DFT results

## CaRhGe3 (space group #107)
PET-OMAD-S (machine-learned potential) results
incompressibility: 89 GPa

## NiAuIn2 (space group #164)
DFT (PBEsol) results
incompressibility: 102 GPa

## Ga2TeSe (space group R-3m)
hybrid DFT (HSE06) results
incompressibility: 58 GPa

## MgTi2Cu3 (space group #123)
EAM (force field) results
remark: doubtful: it relaxed to a cell whose proportions differ from the given one's by over 8%
incompressibility: 93 GPa

## Nb6IrNi (space group #200)
DFT (PBEsol) results
incompressibility: 219 GPa

## VZn2Ga (space group #123)
hybrid DFT (HSE06) results
incompressibility: 128 GPa

## AgNi2Cu3 (space group P6/mmm)
HSE12s results
incompressibility: 115 GPa

## ZnHgS2 (space group #156)
PBEsol+U+D4 results
incompressibility: 70 GPa

## Mg3Y6Al2In (space group #71)
PET-OMat-S (machine-learned potential) results
incompressibility: 52 GPa

## W4Ni3 (space group #191)
EAM (force field) results
incompressibility: 210 GPa

## RuCoPbO6 (space group P312)
hybrid DFT (HSE06) results
remark: doubtful
incompressibility: 196 GPa

## Heusler TaRu2Al (space group Fm-3m)
PET-OMAD-S (machine-learned potential) results
incompressibility: 237 GPa

## Sc3InO (space group Pm-3m)
DFT (r2SCAN) results
incompressibility: 106 GPa

## In2BiSe (space group #166)
DFT (PBEsol) results
incompressibility: 53 GPa

## ZrSc7Sb4 (space group #121)
DFT (PBEsol) results
incompressibility: 83 GPa

## Ba2Al2O5 (space group #12)
SevenNet-l3i5 (machine-learned potential) results
incompressibility: 100 GPa

## Al2Ga2P2AsSb (space group #25)
PET-MAD-S 1.6+D3(BJ) (machine-learned potential) results
incompressibility: 70 GPa

## K3AuSeS (space group #161)
PET-OMAD-S (machine-learned potential) results
incompressibility: 19 GPa

## LaYSc2Au4Al4 (space group #12)
DFT (PBEsol) results
incompressibility: 98 GPa

## Zr4Ta4CuAu3 (space group I4mm)
EAM (force field) results
remark: doubtful: it relaxed to a cell whose proportions differ from the given one's by over 8%
incompressibility: 142 GPa

## Ru2CuAl (space group #47)
PET-OMAD-S (machine-learned potential) results
incompressibility: 217 GPa

## InGaN2 (space group #115)
DFT (PBEsol) results
incompressibility: 158 GPa

## Ti2GeN (space group R-3m)
DFT (PBEsol) results
incompressibility: 173 GPa

## Sr2RuAlO6 (space group #225)
DFT (PBEsol) results
remark: not the ground state
incompressibility: 176 GPa